PBEsol on HSE06 geometries predicts that Ge_{Zr}–N_{O} in baddeleyite (zirconia) (charge 0, spin 1/2, on the O site with 3 Zr at a mean 2.09 Å, about C1 symmetry, nucleus: O with 1 Ge at 1.86 Å and 2 Zr at 2.07 to 2.18 Å, 2.73 Å from the atom with the most spin) (remark: this charge is never the stable one) has an isotropic ¹⁷O HFCC of -4.86 MHz, a ¹⁷O dipolar hyperfine coupling T (A∥ = a_iso + 2T) of -4.26 MHz, a nuclear quadrupole coupling constant of ¹⁷O of -3.66 MHz and an atomic spin population (Voronoi partitioning) of 0.024 electrons.

DD-PBE0 on HSE06 geometries gives Zn_{Al}–Zn_{Al} in alpha-alumina (R-3c) (charge -1, spin 1/2, about C1 symmetry, nucleus: O with 3 Al at 1.82 to 1.92 Å and 1 Zn at 1.95 Å, 2.65 Å from the atom with the most spin) (remark: HSE06, which gave the structure, may spread the hole too far) an isotropic ¹⁷O HFCC of -5.23 MHz, a ¹⁷O dipolar hyperfine coupling T (A∥ = a_iso + 2T) of -5.80 MHz, a nuclear quadrupole coupling constant of ¹⁷O of 2.41 MHz and an atomic spin population (Voronoi partitioning) of 0.030 electrons.

DFT-HSE06 predicts that Ca on Hf's site next to Si on Hf's site in monoclinic HfO2 (P21/c) (charge -1, spin 1/2, about C1 symmetry, nucleus: O with 1 Si at 1.83 Å and 2 Hf at 2.12 Å, 2.48 Å from the atom with the most spin) (remark: this charge is never the stable one) has an isotropic ¹⁷O HFCC of -2.95 MHz, a ¹⁷O dipolar hyperfine coupling T (A∥ = a_iso + 2T) of -3.24 MHz, a nuclear quadrupole coupling constant of ¹⁷O of -2.86 MHz, an EFG asymmetry parameter η of 0.80, an atomic spin population (Voronoi partitioning) of 0.017 electrons and an integrated p spin density inside the atomic PAW sphere of 0.015 electrons.